Calculated properties

crystal	space group	system	functional	remark	result
ruthenium monosilicide (RuSi)	Pm-3m	one-dimensional strain normal to (111), laterally clamped	RPBE	-	σ_true (tension, ε = 1.2%) 3.79 GPa; σ_true (tension, ε = 3%) 8.75 GPa; σ_true (tension, ε = 6%) 15.3 GPa
reaction Ru(CH2CHCHCH2)(CO)3(g) + 3/8 (CH3)3CNH2(g) → Ru(s) + 11/8 CH2CHCHCH2(g) + 3/8 CH3CCH(g) + 3/2 CO2(g) + 3/8 HCN(g)	-	-	optB88-vdW//rev-vdW-DF2	this method missed its lab check, putting depositions too far uphill	reaction energy (electronic) 1.33 eV; reaction free energy ΔG(T = 200 °C, p_i = 1 bar for each gas) -0.33 eV; reaction free energy ΔG(T = 300 °C, p_i = 1 bar for each gas) -0.65 eV; reaction free energy ΔG(T = 400 °C, p_i = 1 bar for each gas) -0.97 eV
amorphous In-Ga-Zn-O (In:Ga:Zn = 1:2:1)	-	Zn atom (bonded to 4 O; 2.29 Å from the defect) at an O vacancy holding two H (charge +2; as one H on metal and a hydroxyl; the missing O was bonded to 2 Ga and 1 Zn; nearest metals Ga at 1.6 Å, Zn at 2.7 Å, Ga at 2.8 Å, Ga at 2.8 Å and Ga at 3.1 Å)	LAK on r2SCAN geometries	such values missed their lab check; a learned potential made the glass; the sign means little, as η is near 1	QCC C_Q for Zn-67 -28.8 MHz
cubic yttria	-	yttrium-site iron (Fe_{Y}), charge -1, spin 2, on the Y site with 6 O at a mean 2.28 Å, about Ci symmetry, nucleus: Fe with 6 O at 2.22 to 2.31 Å, part of the defect and with the most spin	HSE06	transition-metal guests' couplings missed their lab check; the orbital term is left out, and may be large	⁵⁷Fe hyperfine principal value of smallest magnitude -13.5 MHz; intermediate-magnitude eigenvalue of the iron-57 hyperfine A-tensor -21.2 MHz; largest-magnitude principal component of A(⁵⁷Fe) -33.6 MHz; ⁵⁷Fe Fermi contact hyperfine term due to core spin polarization -32.0 MHz
a-SiO2 surface at a coverage of 4.1 OH/nm²	-	band of the O-H stretch of hydrogen-bonded OH bonded to Si (one mode per cell) at the reacting site after the step O-H* + O-MoOCl3* → (O)2MoOCl2* + HCl (earlier: MoOCl4 binds at O-H and loses Cl as HCl), cell covering 1.5 square nanometres	PBEsol	one small patch, and a learned potential made the glass; another conformer than in r2SCAN+rVV10; the product may have lower forms	average length of the stretching bonds 0.993 Å
a 6-atom Sn cluster on β-Si3N4(10-10) with 4.5 NH2 and 4.5 NH per nm²	-	lowest flat-lying form	r2SCAN+rVV10	the flat form isn't level	minimum Sn–Sn distance within the cluster 2.67 Å; distance to the nearest surface N atom 2.40 Å; cluster net charge from Bader analysis 0.00 e; net spin magnetization of the cluster by Hirshfeld partitioning 0.0 μB; adhesion energy from a single-point free-cluster reference at the supported geometry (positive if bound) 1.67 eV
Rh substituting for one Ni atom at a depth of 1.4 Å in Al-terminated NiAl(100)	-	-	BEEF-vdW on rescaled rev-vdW-DF2 geometries	the same calculation in rev-vdW-DF2 missed its lab check on pure metals; the clean slab may be magnetic	ΔE for host + Rh(s) → host with Rh replacing one Ni + Ni(s, ferromagnetic) -0.74 eV
decomposition of Co(CH2CHCH2)(CO)3* to Co(CH2CHCH2)(CO)2* + CO* on the (100) face of CoSi terminated by both cobalt and silicon and carrying 20.5 Co adatoms per square nanometer	-	1.56 nm² of surface per periodic cell	rev-vdW-DF2	this method missed its lab check on clean surfaces' barriers; the barrier may be far too high, as the top wasn't joined to the reactant; no saddle, as the path falls straight to the products	E_max(proposed path) − E(gas-phase reactant) -3.72 eV
beta-gallium(III) oxide	-	oxygen-site selenium (Se_{O}), charge +3, spin 1/2, on the O site with 3 Ga at a mean 1.91 Å, about C1 symmetry, nucleus: Ga with 5 O at 1.89 to 2.03 Å and 1 Se at 2.63 Å, 2.63 Å from the atom with the most spin	HSE06	this charge is never the stable one; the isotropic part lacks core polarization	⁶⁹Ga isotropic hyperfine coupling -30.3 MHz; dipolar hyperfine coupling T(⁶⁹Ga) (A∥ = A_iso + 2T) 6.78 MHz
an O vacancy near the interface of HfO2 on GaN(0001)	-	3.3 Å into the amorphous HfO2 from interface 1, the Ga face, (0001), of GaN against HfO2, at a site bonded to 4 Hf	r2SCAN	one site in one model; not converged with the cell's size; the same calculation in HSE06 missed its lab check	effective correlation energy U for defect charge q = 0 0.96 eV; effective correlation energy U for defect charge q = -1 -0.40 eV
amorphous Ga-Zn oxide (Ga:Zn = 2:1)	-	O atom (bonded to 2 Ga and 1 Zn at 1.80 to 1.95 Å), defect-free, quenched sample 4	r2SCAN	such values missed their lab check; a learned potential made the glass	electric quadrupole coupling constant C_Q of the O-17 nucleus 5.69 MHz; asymmetry parameter of the nuclear quadrupole interaction 0.45
ordered Hf0.5Zr0.5O2	Pc	oxygen-site carbon (C_{O}), on the O sublattice with 2 Hf and 2 Zr neighbours, average bond length 2.19 Å, total magnetization 1 μB for q = -1 and 0 μB for q = -2	DD-r2SCAN	one charge is never the lowest (negative U); the host also self-traps holes; such values missed their lab check	FWHM at 0 K of the luminescence from hole capture by a centre of charge -2 0.50 eV
rhombohedral YOF	R-3m	Ni on Y's site, with the pure elements as reservoirs	HSE06	a hybrid suits this metal reservoir poorly; not checked against measurements	formation energy (E_F = E_g/2) 7.20 eV; most stable charge state with the Fermi level at midgap -1 e; defect formation energy at the valence band maximum (q = +3) 5.88 eV; defect formation energy at the valence band maximum (q = +2) 6.34 eV; defect formation energy at the valence band maximum (q = 0) 8.51 eV; defect formation energy at the valence band maximum (q = -1) 10.52 eV
gaseous SiOBr	-	name: bromooxosilicon	binary-encounter-Bethe (BEB) theory on Hartree-Fock orbitals with an ωB97M-V threshold	this method missed its lab check	peak value of the total electron ionisation cross-section Q_ion 7.73 Å²
c-boron phosphide	-	boron-site tungsten (W_{B}), uncharged, spin magnetic moment 1 μ_B	r2SCAN	rough, as its electronic state depends on the k-points	W off-site displacement Δr 0.01 Å
amorphous Ga-Zn-O with Ga:Zn = 1:5	-	Zn atom (bonded to 4 O; 3.31 Å from the defect) at an O vacancy with one H 2.1 Å away (charge -1; as H on metal; the missing O was bonded to 1 Ga and 2 Zn; the metals nearest to the vacant site are Ga at 1.4 Å, Zn at 1.7 Å, Zn at 1.7 Å, Zn at 2.9 Å and Ga at 3.2 Å)	r2SCAN	not checked against measurements; a learned potential made the glass; metals trap two of the electrons, and in HSE06 such forms are almost never as stable as charge +1; without the cell's charged background, about 0.2 eV higher per unit of positive charge; with the core hole its sign may differ	Zn 1s binding energy shift in the initial-state approximation, relative to the Zn mean in the pristine film -0.30 eV; change in the atom's initial-state Zn 1s binding energy on introducing the defect -0.08 eV